## ZrTiN2 (R-3m), neutral Ti-on-Zr antisite, 28-site supercell, all Δμ = 0 relative to the elemental phases
r²SCAN results
remark: doubtful: it includes the strain energy of another functional's geometry
defect formation enthalpy ΔHf: -0.08 eV